Relaxed structures from a DFT study of Mg on Al's site at the Al core of the 90° Shockley partial in AlAs (F-43m)

They can include metastable forms and reference structures, such as a clean host or a free molecule. Learned potentials proposed many of the starting structures, and made any amorphous part.

The defect in the dipole's cell (Al287As288Mg, charge +1), relaxed in r2SCAN:
576
Lattice="19.6482 -19.728 0.0167 22.0094 19.728 -0.0284 0 0 16.0645" pbc="T T T"
As 10.993 -10.264 0.023
As 17.98 -10.271 0.008
Al 20.301 -9.449 0.006
As 20.344 -6.988 0.01
As 27.231 -6.999 0.004
Al 22.661 -6.16 0.005
Al 29.539 -6.213 0.025
Al 8.591 -6.115 0.019
Al 15.719 -6.148 0.002
As 8.44 -3.684 0.022
As 15.86 -3.69 -0.001
As 22.799 -3.697 0.005
As 29.605 -3.747 0.019
Al 3.814 -2.876 0.007
Al 18.214 -2.876 0.004
Al 25.118 -2.863 -0.005
As 3.491 -0.414 0.018
Al 7.925 0.526 0.046
As 35.475 2.833 0.006
As 21.194 2.872 -0.003
As 14.417 3.008 0.006
Al 23.524 3.711 -0.006
Al 9.889 3.819 -0.007
Al 16.702 3.759 0.012
As 30.654 6.118 0.038
As 16.761 6.201 0.013
As 23.634 6.168 0
Al 12.174 7.007 -0.002
Al 19.059 7.004 0.005
Al 25.963 6.983 0.005
Al 32.99 6.977 0.003
As 12.16 9.439 -0.004
As 25.995 9.444 0
As 19.071 9.455 0.008
Al 14.465 10.226 0.033
Al 21.371 10.283 -0.003
Al 28.321 10.267 0.012
As 21.325 12.744 -0.009
As 28.29 12.725 -0.005
Al 16.723 13.485 -0.002
Al 23.633 13.566 -0.012
Al 30.636 3.637 0.099
As 14.432 12.67 0.076
Al 31.921 -3.018 0.231
Al 13.973 0.604 0.271
As 32.475 -0.61 0.742
Al 11.644 0.619 1.419
As 34.777 -0.616 1.746
As 28.848 -0.472 1.944
Al 24.367 0.428 1.936
As 16.982 -16.844 2.004
Al 19.294 -16.014 2.006
As 19.177 -13.559 2.009
As 26.063 -13.5 1.994
Al 14.481 -12.761 2.017
Al 21.485 -12.734 2.008
As 14.479 -10.282 2.015
As 21.454 -10.277 2.01
As 28.338 -10.26 2.003
Al 30.655 -9.514 2.017
Al 9.832 -9.39 2.033
Al 16.814 -9.447 2.018
Al 23.758 -9.445 2.01
As 30.644 -7.082 2.019
As 16.86 -6.978 2.025
As 23.791 -6.99 2.011
As 9.856 -6.899 2.015
Al 19.196 -6.16 2.019
Al 26.098 -6.181 2.008
Al 12.233 -6.084 1.994
As 5.002 -3.674 2.037
As 19.338 -3.697 2.024
As 26.199 -3.72 2.004
As 12.371 -3.646 1.965
Al 35.149 -3.047 2.016
Al 14.737 -2.861 2.031
Al 21.675 -2.862 2.008
Al 28.503 -2.931 2.018
Al 7.33 -2.817 2.033
As 22.014 -0.41 1.988
Al 4.643 0.428 2.037
Al 17.539 0.403 2.04
Al 39.329 0.433 1.95
As 4.223 2.872 1.99
As 17.776 2.865 2.017
As 24.695 2.877 1.993
As 10.99 2.953 1.957
Al 34.198 3.59 2.017
Al 20.077 3.703 2.013
Al 27.061 3.682 2.003
Al 6.468 3.79 1.982
Al 13.256 3.813 1.991
As 27.143 6.15 2.009
As 34.151 6.084 2
As 13.308 6.244 2.016
As 20.182 6.162 2.012
Al 8.711 7.035 1.973
Al 15.618 6.996 2.021
Al 22.491 6.998 2.01
Al 29.489 6.964 2.05
As 15.618 9.437 2.035
As 29.519 9.448 2.02
As 22.522 9.46 2.008
Al 17.914 10.256 2.017
Al 24.839 10.286 2.007
As 17.869 12.709 2.016
As 24.807 12.751 2
Al 20.159 13.548 2.001
Al 27.129 13.587 2.001
As 20.036 16.007 1.983
Al 22.322 16.848 1.977
As 22.007 19.306 1.95
Al 32.935 -6.304 2.126
As 15.267 -0.442 2.077
As 7.012 -0.345 2.134
As 31.766 2.784 2.154
As 32.89 -3.868 2.267
Al 31.078 0.415 2.477
As 11.813 -0.407 3.701
Al 11.242 -2.799 3.939
As 38.117 -0.424 3.9
Al 27.697 0.417 3.9
Al 35.738 0.419 3.878
As 20.439 -16.852 4.014
Al 22.734 -16.019 4.016
As 15.68 -13.567 4.02
As 22.629 -13.565 4.016
Al 18.006 -12.739 4.017
Al 24.92 -12.726 4.016
As 10.994 -10.278 4.032
As 17.983 -10.278 4.021
As 24.884 -10.28 4.018
Al 20.304 -9.454 4.019
Al 27.185 -9.482 4.013
Al 13.327 -9.424 4.03
As 20.347 -6.994 4.022
As 27.186 -7.046 4.018
As 13.36 -6.949 4.026
Al 29.501 -6.334 4.026
Al 22.662 -6.162 4.019
Al 15.71 -6.134 4.041
Al 8.692 -6.01 4.021
As 29.493 -3.916 4.009
As 36.281 -3.773 4.046
As 22.791 -3.703 4.016
As 8.721 -3.49 4.015
Al 3.77 -2.882 4.022
Al 18.213 -2.861 4.044
Al 25.107 -2.878 4.009
As 3.428 -0.426 3.983
As 25.395 -0.421 3.981
Al 1.113 0.423 3.978
Al 20.917 0.421 4.033
As 28.213 2.839 4.033
As 14.337 2.862 3.975
As 21.214 2.873 4.017
As 35.454 2.86 4.004
As 7.571 3.02 3.986
Al 16.634 3.688 4.014
Al 23.542 3.71 4.006
Al 37.797 3.702 3.979
Al 9.866 3.809 3.965
As 16.728 6.146 4.025
As 9.86 6.248 3.968
As 23.652 6.174 4.012
Al 12.161 7.025 4.016
Al 19.031 6.971 4.018
Al 25.981 7.001 4.014
Al 32.991 6.961 4.016
As 19.055 9.428 4.02
As 12.153 9.459 4.021
As 26.025 9.473 4.011
Al 14.468 10.211 4.05
Al 21.356 10.265 4.015
Al 28.357 10.319 4.018
As 21.312 12.725 4.009
As 28.364 12.806 4.002
Al 16.722 13.498 4.032
Al 23.618 13.551 4.003
As 23.48 16.01 3.992
Al 18.877 16.849 3.981
As 15.849 -3.667 4.073
As 18.576 -0.413 4.09
Al 14.101 0.389 4.053
Al 30.622 3.629 4.15
As 30.649 6.109 4.081
As 14.448 12.645 4.092
Al 8.045 0.615 4.226
Al 31.702 -3.041 4.27
As 31.186 -0.623 4.803
Al 10.362 0.606 5.365
As 28.875 -0.618 5.78
As 34.807 -0.481 5.92
Al 39.287 0.419 5.923
As 10.986 2.936 5.934
As 21.985 19.309 5.946
As 16.956 -16.855 6.018
Al 19.274 -16.024 6.021
As 19.166 -13.567 6.028
As 26.063 -13.517 6.032
Al 14.517 -12.729 6.034
Al 21.477 -12.742 6.025
As 14.5 -10.264 6.033
As 21.446 -10.285 6.029
As 28.338 -10.263 6.02
Al 23.75 -9.456 6.026
Al 30.649 -9.496 6.045
Al 9.834 -9.406 6.038
Al 16.832 -9.445 6.032
As 16.879 -6.984 6.035
As 23.778 -7.004 6.029
As 9.846 -6.914 6.03
Al 19.211 -6.164 6.034
Al 26.085 -6.212 6.03
Al 12.198 -6.071 6.031
As 26.162 -3.761 6.025
As 5.004 -3.708 6.012
As 19.359 -3.705 6.04
Al 28.468 -3.038 6.006
Al 21.69 -2.866 6.032
Al 35.123 -2.945 6.035
Al 7.322 -2.826 5.997
As 6.73 -0.422 6.031
As 22.026 -0.416 6.04
Al 4.462 0.416 6.02
Al 24.348 0.44 6.011
As 4.215 2.876 6.01
As 17.751 2.861 6.026
As 24.68 2.887 6.023
Al 13.274 3.729 5.983
Al 20.066 3.692 6.02
Al 27.032 3.705 6.02
Al 34.276 3.698 6.048
Al 6.48 3.766 6.007
As 13.295 6.179 6.006
As 20.175 6.154 6.025
As 27.134 6.168 6.028
As 34.199 6.161 6.023
Al 8.711 7.026 5.979
Al 15.599 6.972 6.032
Al 22.488 6.987 6.019
As 22.519 9.449 6.02
As 29.513 9.462 6.033
Al 17.91 10.235 6.028
Al 24.837 10.272 6.018
As 17.873 12.685 6.028
As 24.8 12.735 6.009
Al 20.155 13.547 6.014
Al 27.121 13.561 6.002
As 20.026 16.01 5.995
Al 22.311 16.849 5.994
As 30.642 -7.06 6.055
Al 32.943 -6.297 6.111
As 12.255 -3.579 6.052
Al 14.672 -2.807 6.076
Al 17.377 0.415 6.085
Al 29.477 6.984 6.064
As 15.61 9.418 6.054
As 32.907 -3.858 6.197
As 14.991 -0.356 6.203
As 31.944 2.835 6.172
Al 32.595 0.457 6.486
As 10.207 -0.405 7.676
Al 10.841 -2.793 7.944
Al 27.942 0.423 7.916
Al 35.959 0.397 7.884
Al 9.882 3.796 7.921
As 20.432 -16.856 8.031
Al 22.727 -16.018 8.025
As 15.684 -13.567 8.042
As 22.632 -13.561 8.034
Al 18.008 -12.738 8.039
Al 24.921 -12.702 8.027
As 17.985 -10.277 8.042
As 24.9 -10.254 8.036
Al 20.304 -9.453 8.039
Al 27.209 -9.455 8.031
Al 13.327 -9.425 8.04
As 20.351 -6.992 8.043
As 27.231 -7.002 8.039
As 13.367 -6.947 8.026
Al 15.722 -6.153 8.042
Al 22.666 -6.16 8.039
Al 8.616 -6.141 8.04
As 36.271 -3.799 8.024
As 8.519 -3.68 8.025
As 15.856 -3.693 8.044
As 22.808 -3.697 8.038
Al 3.802 -2.888 8.023
Al 18.217 -2.874 8.045
Al 25.125 -2.863 8.029
As 3.392 -0.438 8.037
As 25.56 -0.416 7.957
As 38.262 -0.436 7.967
Al 1.065 0.414 8.016
Al 7.923 0.425 7.955
Al 20.881 0.421 8.031
As 35.473 2.83 8.039
As 7.635 2.887 7.982
As 21.193 2.872 8.035
As 28.245 2.862 8.006
As 14.407 3.004 8.019
Al 23.524 3.712 8.03
Al 37.799 3.703 8.014
Al 16.694 3.753 8.034
As 9.855 6.229 7.979
As 16.755 6.194 8.042
As 23.636 6.169 8.033
Al 12.166 6.994 8.007
Al 19.053 6.998 8.034
Al 25.966 6.986 8.037
Al 32.992 6.973 8.034
As 12.156 9.429 8.022
As 19.066 9.45 8.039
As 26.001 9.449 8.032
Al 21.367 10.276 8.028
Al 28.329 10.273 8.042
As 21.318 12.736 8.023
As 28.3 12.739 8.021
Al 16.719 13.481 8.029
Al 23.626 13.556 8.016
As 23.5 16.016 8.001
Al 18.875 16.827 8.006
As 10.993 -10.266 8.053
Al 29.539 -6.215 8.057
As 29.606 -3.748 8.052
As 18.551 -0.426 8.057
Al 30.637 3.637 8.131
As 30.654 6.118 8.07
Al 14.46 10.22 8.061
As 14.429 12.665 8.107
Al 31.921 -3.019 8.263
Al 13.971 0.607 8.291
As 32.477 -0.611 8.774
Al 11.623 0.653 9.361
As 34.777 -0.618 9.78
As 12.243 -3.541 9.91
As 10.993 2.973 9.914
As 16.978 -16.848 10.041
Al 19.288 -16.015 10.04
As 19.175 -13.561 10.045
As 26.071 -13.532 10.024
Al 14.481 -12.768 10.048
Al 21.482 -12.735 10.04
As 14.483 -10.29 10.043
As 21.455 -10.278 10.044
As 28.34 -10.28 10.035
Al 16.818 -9.454 10.049
Al 30.654 -9.521 10.043
Al 23.758 -9.446 10.043
As 30.642 -7.089 10.05
As 23.794 -6.991 10.045
Al 26.101 -6.183 10.043
Al 12.194 -6.049 10.004
As 5.007 -3.699 10.047
As 26.203 -3.722 10.038
Al 35.147 -3.05 10.05
Al 21.684 -2.863 10.039
Al 14.701 -2.837 10.035
As 28.851 -0.473 9.975
As 6.913 -0.43 10.013
As 22.019 -0.411 10.026
Al 4.536 0.419 10.014
Al 24.371 0.429 9.97
Al 39.316 0.429 9.995
As 4.233 2.872 10.016
As 17.758 2.865 10.048
As 24.696 2.877 10.027
Al 20.067 3.7 10.047
Al 27.062 3.683 10.035
Al 6.495 3.754 9.957
Al 13.263 3.825 9.995
As 34.15 6.083 10.034
As 20.176 6.158 10.044
As 27.143 6.151 10.041
As 13.302 6.251 10.037
Al 8.719 7.011 9.991
Al 15.615 6.996 10.048
Al 22.486 6.994 10.042
As 22.519 9.455 10.039
Al 17.912 10.253 10.048
Al 24.836 10.278 10.039
As 17.866 12.706 10.048
As 24.801 12.742 10.029
Al 20.156 13.544 10.032
Al 27.123 13.564 10.032
As 20.029 16.003 10.014
Al 22.315 16.843 10.005
As 21.988 19.3 10.005
Al 9.834 -9.404 10.066
As 16.867 -6.986 10.055
As 9.846 -6.909 10.051
Al 19.203 -6.166 10.05
As 19.352 -3.703 10.052
Al 7.345 -2.89 10.073
Al 28.506 -2.932 10.051
As 15.194 -0.424 10.145
Al 17.498 0.408 10.097
Al 34.198 3.588 10.051
Al 29.489 6.963 10.082
As 15.615 9.436 10.065
As 29.517 9.448 10.053
Al 32.933 -6.308 10.157
As 31.766 2.783 10.186
As 32.888 -3.872 10.3
Al 31.08 0.414 10.509
As 11.524 -0.318 11.784
As 38.113 -0.426 11.945
Al 27.702 0.417 11.931
Al 35.735 0.418 11.916
Al 9.942 3.782 11.943
As 20.446 -16.853 12.046
Al 22.74 -16.017 12.043
As 22.63 -13.566 12.048
Al 24.922 -12.732 12.037
As 24.887 -10.286 12.047
Al 27.19 -9.491 12.043
Al 13.324 -9.415 12.04
As 13.352 -6.934 12.018
As 29.493 -3.92 12.042
As 22.795 -3.704 12.047
Al 3.776 -2.893 12.042
Al 25.109 -2.878 12.041
Al 11.184 -2.788 12
As 3.447 -0.43 12.03
As 25.401 -0.422 12.011
Al 1.118 0.422 12.021
Al 7.538 0.64 12.043
As 14.306 2.881 12.007
As 21.208 2.872 12.048
As 35.453 2.86 12.038
As 7.622 3.025 12.02
Al 16.625 3.688 12.047
Al 23.538 3.709 12.038
Al 37.796 3.7 12.014
As 9.861 6.219 12.002
As 23.649 6.172 12.044
Al 12.164 7.023 12.042
Al 19.028 6.97 12.05
Al 25.978 6.997 12.047
As 26.021 9.469 12.044
Al 21.356 10.264 12.047
As 21.312 12.725 12.04
As 28.354 12.796 12.039
Al 23.618 13.549 12.035
As 23.483 16.01 12.015
Al 18.877 16.848 12.015
As 15.679 -13.569 12.053
Al 18.005 -12.741 12.051
As 10.993 -10.275 12.068
As 17.983 -10.281 12.054
Al 20.303 -9.456 12.051
As 27.188 -7.054 12.051
As 20.349 -6.997 12.054
Al 29.502 -6.338 12.058
Al 22.662 -6.163 12.05
Al 15.709 -6.134 12.06
Al 8.684 -6.044 12.069
As 36.28 -3.775 12.079
As 15.844 -3.667 12.06
As 8.699 -3.527 12.063
Al 18.21 -2.864 12.054
As 18.565 -0.416 12.121
Al 13.98 0.422 12.091
Al 20.911 0.42 12.064
As 28.214 2.84 12.065
As 16.721 6.147 12.057
As 30.649 6.11 12.113
Al 32.991 6.963 12.05
As 19.054 9.427 12.051
As 12.148 9.455 12.052
Al 14.467 10.208 12.081
Al 28.353 10.309 12.055
As 14.446 12.643 12.124
Al 16.721 13.497 12.064
Al 30.622 3.629 12.182
Al 31.702 -3.043 12.303
As 31.187 -0.625 12.835
As 28.875 -0.619 13.812
Al 10.942 0.678 13.905
Al 12.216 -6.063 14.036
As 4.987 -3.699 14.039
As 12.326 -3.608 13.99
Al 28.467 -3.039 14.039
As 34.804 -0.482 13.955
Al 4.532 0.427 14.041
Al 24.351 0.44 14.038
Al 39.299 0.421 13.96
As 4.232 2.88 14.034
As 11.01 3.062 14.011
Al 13.337 3.791 14.043
As 13.306 6.224 14.047
Al 8.723 7.016 14.021
As 24.8 12.738 14.042
Al 20.16 13.552 14.046
Al 27.122 13.563 14.045
As 20.035 16.015 14.026
Al 22.323 16.853 14.025
As 22.005 19.312 13.993
As 16.962 -16.853 14.05
Al 19.281 -16.023 14.054
As 19.167 -13.566 14.061
As 26.07 -13.51 14.054
Al 14.515 -12.723 14.061
Al 21.477 -12.742 14.059
As 14.495 -10.256 14.051
As 21.445 -10.285 14.062
As 28.343 -10.272 14.052
Al 23.749 -9.456 14.054
Al 30.652 -9.497 14.08
Al 9.833 -9.396 14.077
Al 16.828 -9.442 14.06
As 30.642 -7.061 14.088
As 16.875 -6.981 14.058
As 23.777 -7.004 14.06
As 9.85 -6.904 14.079
Al 32.944 -6.298 14.144
Al 19.207 -6.164 14.06
Al 26.085 -6.213 14.06
As 26.16 -3.762 14.058
As 19.351 -3.706 14.059
Al 7.322 -2.893 14.061
Al 21.684 -2.868 14.058
Al 35.124 -2.945 14.068
Al 14.679 -2.83 14.07
As 6.888 -0.415 14.083
As 22.033 -0.419 14.062
Al 17.35 0.418 14.103
As 17.74 2.863 14.058
As 24.68 2.886 14.053
Al 20.06 3.692 14.051
Al 27.033 3.705 14.051
Al 34.275 3.7 14.081
Al 6.486 3.782 14.066
As 20.172 6.154 14.056
As 27.134 6.167 14.061
As 34.198 6.163 14.056
Al 15.617 6.991 14.07
Al 22.486 6.987 14.051
Al 29.477 6.985 14.097
As 15.616 9.432 14.088
As 22.518 9.45 14.053
As 29.514 9.462 14.069
Al 17.917 10.243 14.061
Al 24.836 10.273 14.052
As 17.878 12.692 14.06
As 32.908 -3.859 14.23
As 14.942 -0.357 14.205
As 31.944 2.836 14.205
Al 32.592 0.458 14.519
As 10.136 -0.397 15.864
Al 27.94 0.422 15.948
Al 35.96 0.4 15.914
As 13.371 -6.956 16.044
Mg 10.903 -2.881 16.022
As 25.557 -0.417 15.988
As 38.263 -0.435 15.997
Al 1.13 0.419 16.043
Al 20.886 0.421 16.046
As 28.244 2.861 16.037
Al 37.801 3.709 16.044
As 9.862 6.247 16.032
As 23.51 16.029 16.035
Al 18.882 16.829 16.038
As 20.443 -16.855 16.058
Al 22.737 -16.019 16.066
As 15.682 -13.559 16.071
As 22.637 -13.561 16.063
Al 18.007 -12.732 16.071
Al 24.921 -12.695 16.06
As 24.9 -10.249 16.061
Al 27.21 -9.451 16.06
Al 13.329 -9.424 16.064
As 36.276 -3.796 16.056
As 18.562 -0.428 16.057
As 7.623 2.959 16.05
